Sr4Nb2TiPbO12 [P4/mmm] | MACE-MPA-0 (machine-learned potential) (remark: doubtful: the cell and its end members may not have kept one structure) | energy of mixing from Sr2NbTiO6 and Sr2NbPbO6 in the P4/mmm structure: 6.028 meV/atom